HSE06 ΔSCF on HSE06+D3(BJ) geometries predicts that a W atom (bonded to 1 H at 2.03 Å and 5 Se at 2.49 to 2.53 Å; bonded to the added H; 3.1 Å into the monolayer WSe2 from the other interface) at a Se vacancy with added 2 H (charge +2; 1.3 Å into the monolayer WSe2 from the interface) in a stack of a-HfO2 on monolayer WSe2 (remark: atoms' shifts narrowly missed their lab check; one small model of the interface) has a change in the same atom's W 4f binding energy on introducing the defect of 0.68 eV.